Simulation summary

formula	symmetry	method	result
HgSiTe₃	C2/m	r2SCAN+rVV10	centroid of the occupied Te 5p PDOS (E_VBM = 0) -2.61 eV
Ba4GeP4	P-43n	r2SCAN+rVV10	centroid of the occupied P 3p PDOS (E_VBM = 0) -1.27 eV
Bi₃AuS₅	C2/m	r2SCAN+rVV10	centroid of the occupied S 3p PDOS (E_VBM = 0) -3.48 eV
K₂InCrBr₆	P2₁/c	r2SCAN+U+rVV10	centroid of the occupied Cr 3d PDOS (E_VBM = 0) -3.10 eV; 4p orbital population per Br atom (occupied states) 5.5; centroid of the occupied Br 4p PDOS (E_VBM = 0) -2.87 eV
AgHg₂BSe₄	I-4	r2SCAN+rVV10	centroid of the occupied Se 4p PDOS (E_VBM = 0) -3.11 eV
K₂CaUTe₄	P2/m	r2SCAN+rVV10	centroid of the occupied Te 5s PDOS (E_VBM = 0) -10.16 eV; 5p orbital population per Te atom (occupied states) 4.9; centroid of the occupied Te 5p PDOS (E_VBM = 0) -1.73 eV
Y₃In₃ZrSe₈	R-3m	r2SCAN+rVV10	centroid of the occupied Se 4p PDOS (E_VBM = 0) -3.44 eV
FrZnCmS₃	Cmcm	r2SCAN+rVV10	centroid of the occupied S 3p PDOS (E_VBM = 0) -1.73 eV
Tl₃Tb₂HoS₆	C2/m	r2SCAN+rVV10	centroid of the occupied S 3p PDOS (E_VBM = 0) -2.62 eV
CsAuUS3	Cmcm	r2SCAN+rVV10	centroid of the occupied U 5f PDOS (E_VBM = 0) -0.77 eV; 3p orbital population per S atom (occupied states) 4.6; centroid of the occupied S 3p PDOS (E_VBM = 0) -3.22 eV
GaH4Br	P1	r2SCAN+rVV10	centroid of the occupied Br 4p PDOS (E_VBM = 0) -2.05 eV
RbNaUCl₆	P-31c	r2SCAN+U	centroid of the occupied Cl 3p PDOS (E_VBM = 0) -2.33 eV
Rb2Au2ThSe4	C2/m	r2SCAN+rVV10	centroid of the occupied Th 5f PDOS (E_VBM = 0) -1.84 eV; 4p orbital population per Se atom (occupied states) 4.7; centroid of the occupied Se 4p PDOS (E_VBM = 0) -2.88 eV
Ba₃GaAs₃	Pnma	r2SCAN+rVV10	centroid of the occupied As 4s PDOS (E_VBM = 0) -9.56 eV; 4p orbital population per As atom (occupied states) 4.5; centroid of the occupied As 4p PDOS (E_VBM = 0) -1.35 eV
In₅Se₅Br	Pmn2₁	r2SCAN+rVV10	centroid of the occupied Br 4p PDOS (E_VBM = 0) -3.04 eV
La2AuS4	P21/c	DFT (r2SCAN)	centroid of the occupied S 3p PDOS (E_VBM = 0) -2.46 eV